Computed values

Task: estimate the MACE-MPA-0 (machine-learned potential) result for trigonal MgLaNi2In2 in #164 (remark: without LO-TO splitting).
Answer: highest optical phonon frequency at Γ 205 cm^-1

Q: What does hybrid DFT (HSE06) give for tetragonal FeIr4In3 in #123 (remark: without LO-TO splitting)?
A: The highest optical phonon frequency at Γ is 227 cm^-1.

Task: estimate the hybrid DFT (HSE06) result for tetragonal TiVSi in #129 (remark: without LO-TO splitting).
Answer: highest optical phonon frequency at Γ 418 cm^-1

Task: estimate the MACE-MPA-0 (machine-learned potential) result for orthorhombic CaB2S4 in #66 (remark: without LO-TO splitting).
Answer: highest optical phonon frequency at Γ 672 cm^-1

Q: What does MACE-MPA-0 (machine-learned potential) give for tetragonal CsBaP in #129 (remark: without LO-TO splitting)?
A: The highest optical phonon frequency at Γ is 213 cm^-1.

Q: What does DFT (PBEsol) give for monoclinic Ta6Te in #15 (remark: without LO-TO splitting)?
A: The highest optical phonon frequency at Γ is 266 cm^-1.

Task: estimate the hybrid DFT (HSE06) result for triclinic AlPS2Se2 in #1 (remark: without LO-TO splitting).
Answer: highest optical phonon frequency at Γ 538 cm^-1

Q: What does MACE-MPA-0 (machine-learned potential) give for tetragonal Au5Zn3 in #123 (remark: without LO-TO splitting)?
A: The highest optical phonon frequency at Γ is 141 cm^-1.

Q: What does DFT (PBEsol) give for rhombohedral SrBiFeZrO6 in #146 (remark: not the ground state; without LO-TO splitting)?
A: The highest optical phonon frequency at Γ is 710 cm^-1.

Q: What does PET-OMat-S (machine-learned potential) give for orthorhombic VRu3 in #44 (remark: without LO-TO splitting)?
A: The highest optical phonon frequency at Γ is 240 cm^-1.

Q: What does MEAM (force field) give for rhombohedral Fe5CoNi in #160 (remark: without LO-TO splitting)?
A: The highest optical phonon frequency at Γ is 290 cm^-1.

Q: What does HSE12 give for tetragonal MgSc2Fe in #123 ((001)-plane biaxial strain: +1%) (remark: without LO-TO splitting)?
A: The highest optical phonon frequency at Γ is 296 cm^-1.

Task: estimate the hybrid DFT (HSE06) result for monoclinic Mg2GaAl2 in #10 (remark: without LO-TO splitting).
Answer: highest optical phonon frequency at Γ 354 cm^-1

Q: What does MACE-MPA-0 (machine-learned potential) give for cubic MgCoAl4O8 in #216 (remark: without LO-TO splitting)?
A: The highest optical phonon frequency at Γ is 728 cm^-1.

Q: What does MACE-MPA-0 (machine-learned potential) give for tetragonal Ru4CuAl5 in #123 (remark: without LO-TO splitting)?
A: The highest optical phonon frequency at Γ is 326 cm^-1.

Task: estimate the SevenNet-0 (machine-learned potential) result for monoclinic Zn2TaN3 in #12 (remark: without LO-TO splitting).
Answer: highest optical phonon frequency at Γ 655 cm^-1